formula & system & functional & remark & result \\
\hline
zincblende SiC & Zr replacing C (Zr_C), q = +2, Zr relaxed off-site to a vacancy–interstitial-like geometry, no electron–phonon scattering, defect density 1e20 cm⁻³, T = 300 K, relaxation time approximation & r²SCAN + T-matrix and Boltzmann transport & this method missed its lab check on dopants that give free carriers; the defect's scattering is probably a little low; may not be converged in the phonon mesh & vibrational frequency below which modes carry 50% of the phonon heat flux 1.8 THz; MFP below which phonons contribute 50% of the lattice thermal conductivity 3500 nm \\
silicon nitride wet-etch step in which aqueous H3O⁺ breaks the Si-N bond of the model cluster Si(OH)3-NH2 by acid hydrolysis & 1 further explicit water, etchant at 1 mol/L, associative path & ωB97M-V/SMD//B3LYP-D4 & this method missed its lab check; with so few waters the separated reactants lie too high, so the etchant seems too reactive & Gibbs free energy of the reactant complex relative to the separated reactants at 25 °C -27.5 kJ mol⁻¹; Gibbs energy of activation Δ‡G for TS1 measured from the isolated reactants (formation of the Si-O bond, 25 °C) -22.6 kJ mol⁻¹; free energy of the adduct intermediate relative to the isolated reactants at 25 °C -29.8 kJ mol⁻¹; ΔG(separated reactants → TS2) for Si–N bond cleavage with transfer of hydrogen at 25 °C 6.3 kJ mol⁻¹; relative Gibbs energy of the post-reaction complex (25 °C, separated reactants as zero) -90.8 kJ mol⁻¹ \\
polar Pca2_1 HfO2(001) slab between the N faces of two NbN(111) electrodes shorted together & abrupt monodomain MFM stack, ferroelectric of 8 cation layers, rs-NbN strained to its lattice, P with respect to cubic fluorite & r²SCAN+rVV10 & not checked against measurements; an electrode reconstructed & out-of-plane E-field in the film (negative if depolarizing) 5.9 MV/cm \\
vacant O site near the boundary between non-crystalline SiO2 and non-crystalline InGaZnO4 (model 2) & interface 1, depth 1.7 Å into a-SiO2, 2 silicon neighbors & HSE06 & one site in one model; a metastable level; a nearby site is lower; a lower state of another sort isn't counted; includes a wider rearrangement of the stack; not converged with the cell's size; this method missed its lab check; includes rebonding & energy of the vertical +1 → +2 charge transition level measured from the valence band edge of amorphous InGaZnO4 0.52 eV; reorganization energy in the final charge state, q = +1 → +2 2.09 eV; mass-weighted structural difference between the equilibrium geometries in charge states +2 and +1 4.8 amu^½ Å \\
methylated amorphous SiO2 (a model of SiOCH), with 2.8 Si-CH3 and 1.4 OH per nm² & reaction C-H* + RuO4 → C-(RuO4·H)* at a full inhibitor layer of HCOOH (bound by HCOOH + OH* → CHO2* + H2O; 1.4 per nm²), 1.45 nm² cell & HSE06-D3(BJ)//r²SCAN+rVV10 & not checked against measurements; one patch of a glass that a learned potential made; the slab may have a lower form & apparent activation energy relative to the separated reactants 0.65 eV; reaction barrier from the adsorbed state 1.25 eV; transition-state destabilization by the inhibitor (positive if raised), inhibited minus uninhibited surface at their respective best sites 0.06 eV; energy of the adsorbed products relative to the separated reactants -2.01 eV \\
gaseous Cu(NHMe)⁻ & doublet, anion of: (methylamido)copper & ωB97X-D3(BJ) & - & zero-point energy correction 1.404 eV; ω_min (harmonic) 135 cm^-1; highest harmonic frequency ω_max 3509 cm^-1 \\
wurtzite-structure ZnO with an overall cation-site Mg fraction of 25% and the dopants filling adjacent cation layers along c in turn & unstrained Zn36Mg12O48 supercell & HSE06 & this method missed its lab check & calculated energy gap (counting any defect levels) 2.9 eV \\
EI fragmentation C3F3 + e⁻ → [CF]⁺ + CF2C + 2e⁻ (gas phase) & parent molecule: trifluoropropargyl radical & ωB97M-V//ωB97X-D3(BJ) & not checked against measurements & thermochemical onset at 0 K 14.28 eV \\
Mo substituting for Al at the Σ3 (111)[1-10] symmetric tilt grain boundary in CsCl-type NiAl & one solute atom per 0.57 nm² & PBEsol & not checked against measurements & impurity segregation energy at the most favourable site with respect to a substitutional lattice site in bulk NiAl (negative = exothermic) -0.74 eV \\
bare (010) face of beta-Ga2O3 & C atom (in C5HF6O2; bonded to 3 F and C; C-F 1.31 to 1.42 Å, C-C 1.57 Å) of reacted hexafluoroacetylacetone (enol) (split into C5HF6O2 (on Ga and O) and H (on O)), adsorption density 0.73 nm⁻² & PBEsol ΔSCF on r²SCAN+rVV10 geometries & not checked against measurements; the surface is metastable, as it has a lower form; other products may be lower; less sure, as electrons probably drifted into a level that the hole pulls down & C 1s CLS (reference: C in gas-phase Hhfac, bonded to 3 F and C, heavy-neighbour distances 1.34, 1.34, 1.34, 1.52 Å) -1.03 eV \\
atomic F adsorbed on Al-terminated RuAl(100) precovered with 16.7 F per nm² & 1.07 nm² of surface per periodic cell & rev-vdW-DF2 & this method missed its lab check on clean surfaces; the surface itself rearranges; the search may have missed a lower arrangement of the layer & E_ads (negative if bound) -4.49 eV; coverage-induced change in adsorption energy from the clean surface (positive if weaker) 1.44 eV \\
amorphous SiOCN with 11% H (modelled as Si40O40N18C10H14) & reaction Si-C + H2 → Si-H + H-C of one molecule with one Si-C bond, at one 1.84 Å bond picked as typical, with the attacked Si bonded to 1 O, 2 N and 1 C, and the leaving C to 2 H and 2 Si at angles of 106°, 113° and 114° to the bond & transition-state theory on r²SCAN+rVV10 & not checked against measurements; the glass is a bond-switching model; other bonds change too; no tunnelling or back reaction & log10 of the frequency factor in s⁻¹ at 25 °C, zero-point term included 8.3; intrinsic rate constant at 400 °C with the molecule in place at the bond (log10 of the value in s⁻¹) -16.4; log₁₀ of the pseudo-first-order rate constant per bond in s⁻¹, in equilibrium with gas at 1 bar and 400 °C -18.9; log10 of the frequency factor in s⁻¹ at 400 °C, zero-point term included 8.8; intrinsic rate constant at 900 °C with the molecule in place at the bond (log10 of the value in s⁻¹) -5.7; log₁₀ of the pseudo-first-order rate constant per bond in s⁻¹, in equilibrium with gas at 1 bar and 900 °C -8.2 \\